First-principles data

RPBE at r2SCAN's lattice run on cubic GaAs, Si–S defect pair (Si_As–S_As), charge 0, Cs symmetry finished: mean distance from Si to 4 Ga neighbours (for the defect's Si, 64-site cell, one k-point) = 2.367 Å, mean distance from S to 4 Ga neighbours (for the defect's S, 64-site cell, one k-point) = 2.482 Å
HSE06+rVV10 on r2SCAN+rVV10 geometries run on one Sn atom on unsupported monolayer h-BN with a hole formed by removing one N and its three neighbours, its 6 rim atoms replaced with O, where it lands, in a periodic sheet of 68 atoms finished: highest filled level relative to the vacuum (on the atom's side) = -3.94 eV, lowest empty level relative to the vacuum (on the atom's side) = -2.07 eV
RPBE//r2SCAN+rVV10 run on bare buckled-dimer Si(100), p(2×2) cell, following HCl adsorption to 6.8 × 10¹⁴ molecules cm⁻², removal of one surface atom as SiCl3(g), 1.18 nm² cell (remark: not checked against measurements; a rebuilt layer, which a real surface needn't reach; an upper bound) finished: removal energy (at the easiest site found, with any ligands taken from the surface) = 2.22 eV
r2SCAN run on amorphous ternary oxide containing gallium and zinc in a mole ratio of 1 to 1, Zn atom (neighbours O at 1.94, 1.98 and 2.01 Å; H at 1.70 Å; nearest metal Ga at 2.81 Å; 1.7 Å from the defect) at an O vacancy holding two H (charge 0; as two H on metals; the missing O was bonded to 2 Ga and 1 Zn; nearest metals Ga at 1.8 Å, Zn at 1.9 Å, Ga at 2.2 Å, Zn at 3.2 Å and Ga at 3.2 Å) (remark: not checked against measurements; a learned potential made the glass; with the core hole its sign may differ) finished: initial-state Zn 1s binding-energy shift (relative to its element's mean in the defect-free film) = 0.33 eV, initial-state Zn 1s binding-energy shift (relative to the same atom without the defect) = -0.22 eV
CCSD(T)//ωB97X-D3(BJ) run on the gas-phase dissociative ionization e⁻ + SiHMe(OEt) → SiHMe⁺ + OEt + 2 e⁻ (remark: not checked against measurements; a structure keeps a stray imaginary mode) finished: thermochemical threshold energy at 0 K = 12.16 eV
RPBE//r2SCAN+rVV10 run on hydroxylated α-cristobalite SiO2(101) (4.9 OH/nm², single silanols), etch step (*CH2)(*O)2SiF + HF(g) + H2O(g) → (*CH2)(*O)SiF2 + *OH + H2O(g) (HF breaking the Si-O back bond, with H2O as the proton's relay; CH2 in place of one of the site's O neighbours), 1.63 nm² cell (remark: not checked against measurements) finished: co-adsorption energy of both molecules before reaction (negative if bound) = -0.79 eV, reaction energy (from the separated reactants to the separated products) = 0.56 eV, reaction energy (from the separated reactants to the separated products, at the best site found) = -0.04 eV, reaction energy (from the separated reactants to the adsorbed products, before desorption) = 0.43 eV
HSE06 on r2SCAN geometries run on amorphous InGaZnO_x (In/Ga/Zn molar ratio 2/1/2), Ga atom (neighbours O at 1.89, 1.89 and 1.90 Å; H at 1.57 Å; nearest metal Zn at 2.97 Å; 1.57 Å from the defect) at an O vacancy holding two H (charge +2; as one H on metal and a hydroxyl; the missing O was bonded to 3 In and 1 Ga; nearest metals Ga at 1.8 Å, In at 2.3 Å, In at 2.5 Å, In at 2.5 Å and Ga at 3.6 Å) (remark: such values missed their lab check; a learned potential made the glass) finished: quadrupole coupling C_Q of ⁷¹Ga = -16.1 MHz, field-gradient asymmetry η = 0.58
LAK on r2SCAN geometries run on amorphous InGaZnO_x (In/Ga/Zn molar ratio 2/1/3), Zn atom (bonded to 4 O; 3.70 Å from the defect) at an O vacancy holding one H (charge -1; as H on metal; the missing O was bonded to 1 In, 1 Ga and 2 Zn; nearest metals In at 1.9 Å, Ga at 1.9 Å, Zn at 2.4 Å, Zn at 2.4 Å and Zn at 3.4 Å) (remark: such values missed their lab check; a learned potential made the glass; it may ionize in a larger cell; metals trap two of the electrons, and in HSE06 such forms are almost never as stable as charge +1) finished: quadrupole coupling C_Q of ⁶⁷Zn = -21.1 MHz
r2SCAN+rVV10 run on amorphous HfO2 with 6.7 OH per nm², trimethylamine adsorbed, 1.19 nm² cell (remark: one patch of a glass that a learned potential made) finished: shortest distance from the molecule's N to the surface's Hf = 2.56 Å, net Bader charge of the adsorbed molecule = 0.04 e
a collision-limit estimate on r2SCAN-D4//PBE0-D3(BJ) run on gas-phase reaction Ru(C6H6)(cod) → Ru(C6H6) + cod, cod: 1,5-cyclooctadiene (remark: not checked against measurements) finished: log10 of an upper bound on the high-pressure rate constant in s⁻¹ (200 °C) = -20.2, log10 of an upper bound on the high-pressure rate constant in s⁻¹ (300 °C) = -13.1, log10 of an upper bound on the high-pressure rate constant in s⁻¹ (400 °C) = -8.0
HSE06 run on polar orthorhombic Hf0.5Zr0.5O2 (space group Pca2_1) with 12.5% of the cations replaced by Lu and 12.5% by Nb, stress-free, one quasi-random Hf12Zr12Lu4Nb4O64 cell (remark: not checked against measurements) finished: lattice constant a = 5.268 Å, lattice constant b = 5.050 Å, lattice constant c = 5.082 Å
PBEsol ΔSCF on r2SCAN+rVV10 geometries run on 0.5 ML O(3-fold hollow)/Mo(110)-(2×1), O atom (in CHO2; bonded to C, and to 2 Mo of the surface) of reacted HCOOH (split into CHO2 (on Mo) and H (on O)), coverage 0.89 per nm² (remark: not checked against measurements; other products may be lower) finished: core-level O 1s binding-energy shift (relative to O bonded to C in gaseous HCOOH, after adding the adsorbate-free surface's work function) = -1.62 eV